Task: estimate the r2SCAN on r2SCAN+rVV10 geometries result for a Cl atom (in a molecule with no bond to the surface; bonded to Si; one of 6 alike) of intact adsorbed Si2Cl6 on amorphous SiO2 with 4.1 OH per nm² (coverage 0.69 per nm²) (remark: one small patch, and a learned potential made the glass; the surface is metastable, as it has a lower form).
Answer: Bader charge on Cl in the ground state -0.72 e, Bader charge of Cl with the core hole (hole charge included) 0.02 e, screening electrons gained by the adsorbate with the core hole (Bader count, which overstates charge transfer) 0.04 and initial-state ΔBE(Cl 2p3/2) range across like atoms (max − min) 0.46 eV

Task: estimate the r2SCAN on r2SCAN+rVV10 geometries result for a Cl atom (in BCl2; bonded to B; accepting an H bond from O; one of 2 alike) of the adsorbed product of the step O-H* + BCl3 → O-BCl2* + HCl on hydroxyl-terminated α-Al2O3(0001) at a bridging OH coverage of 15.3 nm⁻² (coverage 0.73 per nm²) (remark: the product may have lower forms).
Answer: Bader charge on Cl in the ground state -0.71 e, Bader charge of Cl with the core hole (hole charge included) 0.04 e, screening electrons gained by the adsorbate with the core hole (Bader count, which overstates charge transfer) 0.17 and initial-state ΔBE(Cl 2p3/2) range across like atoms (max − min) 0.08 eV